[r2SCAN with half a core hole] amorphous indium-gallium oxide (1:2 In:Ga), O atom (neighbours Ga at 1.88 Å (which has 5 O), Ga at 2.02 Å (6 O), In at 2.17 Å (6 O), In at 2.33 Å (6 O); 2.68 Å from the defect) at an O vacancy (charge +2; the missing O was bonded to 1 In and 2 Ga; nearest metals Ga at 2.1 Å, In at 2.1 Å, Ga at 2.2 Å, Ga at 2.6 Å and Ga at 3.4 Å), broadening of 1 eV, energy axis shifted so the ZnO peak matches experiment (remark: not checked against measurements; a learned potential made the glass; includes a lasting rearrangement of the glass): peak absorption cross section at the oxygen K edge (1st peak out of 4) = 1.15 Mb, O K-edge XAS intensity at the top of peak 2 of 4 (as a cross section) = 0.80 Mb, oxygen K-edge X-ray absorption cross section at peak 3 of 4 = 0.76 Mb, O K-edge absorption cross section at the 4th of 4 peaks = 0.43 Mb